Ga2AlPSe3 (space group Cm) / HSE06 / ⟨d⟩ from the P site to its 4 NNs 2.380 Å
monoclinic Al5Ga3P6Sb2 (space group #8) / r²SCAN / ⟨d⟩ from the P site to its 4 NNs 2.396 Å
monoclinic In3AlN2P2 (space group #8) / r²SCAN / ⟨d⟩ from the P site to its 4 NNs 2.443 Å
monoclinic InGaAl4Sb4P2 (space group #8) / HSE06 / ⟨d⟩ from the P site to its 4 NNs 2.477 Å